Task: estimate the DFT (PBEsol) result for Li2SbAsO6 (space group R3).
Answer: computed E_gap 3.2 eV

Task: estimate the Stillinger-Weber (force field) result for ZnCdS2 (space group P-4m2).
Answer: bulk modulus 74 GPa

Task: estimate the DFT (PBE) result for FeCrB8 (space group P2/m).
Answer: bulk modulus 273 GPa

Q: What does rigid-ion Morse (force field) give for GeSi2O6 (space group C2)?
A: The V/N is 14 Å³/atom.

Q: What does LDA+U give for a two-dimensional crystal of TiNiO2Br2 (space group Pmm2) (thickness of 2 layers)?
A: The total magnetic moment per atom is 0.3 μB/atom.

Q: What does B3LYP+D3(BJ) give for In2Tl2CdAs4Se (space group R3m)?
A: The computed E_gap is 0.0 eV.

Q: What does PET-MAD-S 1.6 (machine-learned potential) give for GaB3P4 (space group P-43m)?
A: The bulk modulus is 141 GPa.

Q: What does DFT (PBE) give for Bi2Fe2CuAu(001) surface (space group P-4m2) (22.7 Å thick film)?
A: The mean nearest-neighbour (NN) spacing is 2.719 Å, the geometric slab thickness excluding atomic radii is 20.39 Å and the minimum interatomic distance is 2.634 Å.